Compound	Symmetry	Case	Functional	Remark	Result	lab value
SnSi4C5	No. 8	-0.5% [010] uniaxial strain	GGA-PBEsol	-	directional harmonic mean hole mass ⟨1/mh*⟩⁻¹ 0.624 mₑ; strain energy Es 0.380 meV/atom; σ (uniaxial, tension positive) -2.075 GPa	-
rock-salt calcium sulfide	-	-	GGA-PBEsol	-	temperature of fusion (T_fus) 2484 K	melting point = 2723 K (approximate value)
Nb4FeSi	No. 124	-	GGA-PBEsol	-	density of electronic states g(E) within roughly 0.4 eV on either side of the Fermi level 1.019 states/eV per atom	-
titanium diselenide	No. 164	at the lattice parameters of SnSe2	rev-vdW-DF2	doubtful	density of electronic states g(E) within roughly 0.2 eV on either side of the Fermi level 0.322 states/eV per atom	-